Simulation summary

Compound, Space group, Method, Result
Cs2AgVSe4, Fddd, hybrid DFT (HSE06), formation energy per atom -0.9 eV per atom
(001) Cr3N2 surface, "I4/mmm, #139", r2SCAN+rVV10, work function φ 4.1 eV